crystal  symmetry  theory  elastic constant C44 [GPa]  Voigt-Reuss-Hill Poisson ratio ν_VRH  longitudinal sound velocity v_l (polycrystalline) [km s⁻¹]  polycrystalline transverse sound velocity [km s⁻¹]  Debye temperature Θ_D from the average sound velocity [K]
CrIr2Zn  P4/mmm  MACE-MPA-0 (machine-learned potential)  118.6  0.306  5.174  2.734  380.4